DFT results

When the reaction H2(g) + F* → H* + HF(g) (exchange with a surface group; the two bonds swap partners) at a surface Si atom on Si(111):F (1.15 nm² cell) is calculated with RPBE//r2SCAN+rVV10 (remark: not checked against measurements), the ΔE_ads before reaction (negative if bound) is 0.01 eV, the reaction energy after desorption of the gaseous product, relative to the separated reactants is 0.73 eV, the energy change from separated reactants to products still adsorbed on the surface is 0.78 eV and the desorption energy of the gaseous product is -0.05 eV.
We ran HSE06-D3(BJ)//r2SCAN+rVV10 with a ωB97M-V cluster correction on the etch step (*O)SiF3 + CF2(g) → SiF3-CF2-*O (CF2 inserting into the Si-O back bond; once the site has reacted with 2 HF) on hydroxylated α-cristobalite SiO2(101) (4.9 OH/nm², single silanols) (1.63 nm² cell) (remark: not checked against measurements) and found that its energy of adsorption before reaction (negative = favourable) is -0.33 eV and its product energy relative to the separated reactants is -0.57 eV.